Calculated properties

## CrRuFeGa (space group F4̄3m, no. 216)
TM results
density of states N(E) averaged over approximately EF ± 0.2 eV: 0.869 states/eV per atom
average band velocity magnitude at EF: 1.584 10⁵ m/s
spin polarisation in the vicinity of the Fermi level: 90.08 %
maximum local spin moment: 1.417 μ_B

## GeSi8C (space group R3m), -4.5% uniaxial strain along [11-20]
LDA results
density of states N(E) averaged over approximately EF ± 0.2 eV: 0.104 states/eV per atom

## Y₄NO₃ (space group Pm3̄m, no. 221)
LDA results
density of states N(E) averaged over approximately EF ± 0.2 eV: 0.286 states/eV per atom

## Ta2Mo5 (space group R-3m)
LDA results
density of states N(E) averaged over approximately EF ± 0.2 eV: 0.476 states/eV per atom

## Ni2Co3In3 (space group P-62m), on the lattice of Pd2Co3In3
r²SCAN results
density of states N(E) averaged over approximately EF ± 0.2 eV: 0.578 states/eV per atom
spin polarisation in the vicinity of the Fermi level: -28.19 %
maximum local spin moment: 1.802 μ_B

## WRuNi₂Ge₂ (space group P4mm, no. 99)
HISS results
density of states N(E) averaged over approximately EF ± 0.2 eV: 0.140 states/eV per atom
spin polarisation in the vicinity of the Fermi level: 28.48 %
maximum local spin moment: 1.331 μ_B

## Sr2MgNbO6 (space group C2/m)
GGA-PBEsol results
density of states N(E) averaged over approximately EF ± 0.2 eV: 0.767 states/eV per atom

## WPt5 (space group P4/mmm), at 16 GPa
OFR2 results
density of states N(E) averaged over approximately EF ± 0.2 eV: 1.101 states/eV per atom

## PtCoO2 (space group R-3m), +3% uniaxial strain along [0001]
LDA results
density of states N(E) averaged over approximately EF ± 0.2 eV: 0.234 states/eV per atom
average band velocity magnitude at EF: 5.120 10⁵ m/s
strain energy Es: 15.85 meV atom⁻¹
uniaxial stress (+ tensile, − compressive): 16.30 GPa

## tantalum disulphide (space group Fmm2, no. 42)
rev-vdW-DF2 results
density of states N(E) averaged over approximately EF ± 0.2 eV: 0.770 states/eV per atom
average band velocity magnitude at EF: 2.652 10⁵ m/s

## TiMo₂Se₆ (space group P3m1, no. 156), +1.8% shear, axes [11̄00] and [112̄0]
rev-vdW-DF2 results
remark: doubtful: the average over energy may be far from the value at the Fermi level itself, and can even change the other way
density of states N(E) averaged over approximately EF ± 0.2 eV: 0.192 states/eV per atom

## Y2ZnN (space group Cmcm), on the lattice of In2ZnN
GGA-PBEsol results
density of states N(E) averaged over approximately EF ± 0.2 eV: 0.462 states/eV per atom

## Zr₅Pt₄Au (space group P4/mmm, no. 123)
LDA results
density of states N(E) averaged over approximately EF ± 0.2 eV: 0.953 states/eV per atom

## SrCaCd₂O₄ (space group I4/mmm, no. 139)
r2SCAN+D3(BJ) results
density of states N(E) averaged over approximately EF ± 0.2 eV: 0.068 states/eV per atom

## VCrIr₆ (space group P4/mmm, no. 123)
GGA-PBEsol results
density of states N(E) averaged over approximately EF ± 0.2 eV: 0.726 states/eV per atom
spin polarisation in the vicinity of the Fermi level: 36.59 %
maximum local spin moment: 1.533 μ_B

## TiV₄Mo (space group Cmmm, no. 65)
r2SCAN+rVV10 results
density of states N(E) averaged over approximately EF ± 0.2 eV: 1.195 states/eV per atom

## Rb₂K₂Pb₂SnSi (space group Amm2, no. 38)
r2SCAN+rVV10 results
density of states N(E) averaged over approximately EF ± 0.2 eV: 0.655 states/eV per atom

## In₅Sn₂ (space group C2/m, no. 12), uniaxial strain ∥ [100]: +0.5%
r²SCAN results
remark: doubtful
density of states N(E) averaged over approximately EF ± 0.2 eV: 0.438 states/eV per atom

## U₂NiZnSn₂ (space group P6̄m2, no. 187)
PBEsol+SOC results
density of states N(E) averaged over approximately EF ± 0.2 eV: 1.702 states/eV per atom
maximum local spin moment: 1.912 μ_B
largest absolute orbital contribution to an atom's magnetic moment: 1.033 μ_B

## ZrNb₅Ir₂ (space group P4̄m2, no. 115)
GGA-PBEsol results
density of states N(E) averaged over approximately EF ± 0.2 eV: 0.641 states/eV per atom

## V₃HfCN₃ (space group P4/mmm, no. 123), in the unit cell of Ti₃HfCN₃
r²SCAN results
density of states N(E) averaged over approximately EF ± 0.2 eV: 0.876 states/eV per atom
spin polarisation in the vicinity of the Fermi level: 75.30 %
maximum local spin moment: 1.675 μ_B

## Hf₃B₂N (space group P3̄m1, no. 164), uniaxial strain ∥ [0001]: -2.4%
r²SCAN results
density of states N(E) averaged over approximately EF ± 0.2 eV: 0.242 states/eV per atom
strain energy Es: 6.926 meV atom⁻¹
uniaxial stress (+ tensile, − compressive): -6.972 GPa

## SrCd₂Hg₆ (space group Immm, no. 71)
GGA-PBEsol results
density of states N(E) averaged over approximately EF ± 0.2 eV: 0.338 states/eV per atom

## V₂Cr₂C₃ (space group C2/m, no. 12)
AM05 results
density of states N(E) averaged over approximately EF ± 0.2 eV: 0.656 states/eV per atom

## Zn₄NiCuGa₂ (space group P4/mmm, no. 123)
LDA results
density of states N(E) averaged over approximately EF ± 0.2 eV: 0.322 states/eV per atom

## Ti₆NiBi₂ (space group P6̄2m, no. 189)
HSE06 results
density of states N(E) averaged over approximately EF ± 0.2 eV: 0.616 states/eV per atom

## CaAu₄Ag₂ (space group I4/mmm, no. 139)
GGA-PBEsol results
density of states N(E) averaged over approximately EF ± 0.2 eV: 0.326 states/eV per atom

## MnFe₅Ga₄ (space group P4/mmm, no. 123)
HSE06 results
remark: doubtful: it relaxed to a cell whose proportions differ from the given one's by over 8%
density of states N(E) averaged over approximately EF ± 0.2 eV: 0.222 states/eV per atom
spin polarisation in the vicinity of the Fermi level: 13.39 %
maximum local spin moment: 4.092 μ_B

## VCrP₈ (space group C2, no. 5), in the unit cell of TiCrP₈
MS-PBEl results
density of states N(E) averaged over approximately EF ± 0.2 eV: 0.410 states/eV per atom
spin polarisation in the vicinity of the Fermi level: -8.28 %
maximum local spin moment: 1.082 μ_B

## fcc metallic silver, (110) plane strained biaxially by +1.5%, remaining dimensions unchanged
r²SCAN results
density of states N(E) averaged over approximately EF ± 0.2 eV: 0.263 states/eV per atom
average band velocity magnitude at EF: 14.58 10⁵ m/s
strain energy Es: 5.066 meV atom⁻¹
mean in-plane stress σ∥ (positive = tensile): 3.111 GPa

## ZrRhPdCo (space group Pmmm, no. 47)
r2SCAN+SOC results
density of states N(E) averaged over approximately EF ± 0.2 eV: 0.416 states/eV per atom
maximum local spin moment: 1.781 μ_B
largest absolute orbital contribution to an atom's magnetic moment: 0.067 μ_B

## Pr₂CoCrO₆ (space group R3̄, no. 148)
r²SCAN results
remark: doubtful: the cell isn't fully relaxed
density of states N(E) averaged over approximately EF ± 0.2 eV: 1.507 states/eV per atom
spin polarisation in the vicinity of the Fermi level: 41.04 %
maximum local spin moment: 2.781 μ_B